Simulation summary

## La$_6$P$_3$TeS$_2$ (C2/m, monoclinic)
r2SCAN+rVV10 results
elastic constant (C11): 167 GPa
elastic constant (C12): 26.7 GPa
elastic constant (C13): 31.7 GPa
elastic constant (C22): 133 GPa
elastic constant (C23): 71.7 GPa
elastic constant (C33): 126 GPa

## Cu$_2$Fe$_3$V(PO$_4$)$_6$ (P1, triclinic)
r2SCAN+U results
elastic constant (C11): 174 GPa
elastic constant (C12): 117 GPa
elastic constant (C13): 83.9 GPa
elastic constant (C22): 201 GPa
elastic constant (C23): 95.7 GPa
elastic constant (C33): 190 GPa

## double perovskite LiLa$_2$OsO$_6$
r2SCAN meta-GGA results
elastic constant (C11): 204 GPa
elastic constant (C12): 77.7 GPa
elastic constant (C13): 85.2 GPa
elastic constant (C22): 122 GPa
elastic constant (C23): 71.3 GPa
elastic constant (C33): 200 GPa

## GdCuW$_2$O$_8$ (P$\bar{1}$, triclinic)
r2SCAN meta-GGA results
elastic constant (C11): 178 GPa
elastic constant (C12): 105 GPa
elastic constant (C13): 99.6 GPa
elastic constant (C22): 198 GPa
elastic constant (C23): 73.9 GPa
elastic constant (C33): 158 GPa

## AlSnO(BO$_3$) (Pnma, orthorhombic)
r2SCAN meta-GGA results
elastic constant (C11): 120 GPa
elastic constant (C12): 49.4 GPa
elastic constant (C13): 76.5 GPa
elastic constant (C22): 269 GPa
elastic constant (C23): 72.6 GPa
elastic constant (C33): 144 GPa

## C$_6$H$_8$O$_4$Zn (P$\bar{1}$, triclinic)
r2SCAN+rVV10 results
elastic constant (C45): 1.7 GPa
elastic constant (C46): -5.3 GPa
elastic constant (C56): 2.6 GPa

## PdNTe (P21/c)
r2SCAN+rVV10 results
elastic constant (C46): -3.8 GPa

## CaPtAgAl$_5$ (Imm2, orthorhombic)
r2SCAN meta-GGA results
elastic constant (C44): 45.0 GPa
elastic constant (C55): 48.1 GPa
elastic constant (C66): 49.2 GPa

## C22H32Na2O16 (P-1)
r2SCAN+rVV10 results
elastic constant (C11): 23.2 GPa
elastic constant (C12): 16.3 GPa
elastic constant (C13): 14.5 GPa
elastic constant (C22): 51.9 GPa
elastic constant (C23): 18.4 GPa
elastic constant (C33): 55.4 GPa

## ordered Sr$_{0.5}$Ca$_{2.5}$Mg$_2$ (P4/mmm, tetragonal)
r2SCAN meta-GGA results
elastic constant (C11): 32.1 GPa
elastic constant (C12): 17.1 GPa
elastic constant (C13): 18.2 GPa
elastic constant (C33): 31.5 GPa
elastic constant (C44): 20.9 GPa
elastic constant (C66): 21.7 GPa

## tin(II) sulfate (P$\bar{1}$, triclinic)
r2SCAN+rVV10 results
elastic constant (C24): 4.5 GPa
elastic constant (C25): 3.0 GPa
elastic constant (C26): 2.0 GPa
elastic constant (C34): -8.5 GPa
elastic constant (C35): 11.5 GPa
elastic constant (C36): -6.9 GPa

## Fe$_2$TaGe (Fm$\bar{3}$m, cubic)
r2SCAN meta-GGA results
elastic constant (C11): 303 GPa
elastic constant (C12): 139 GPa
elastic constant (C44): 114 GPa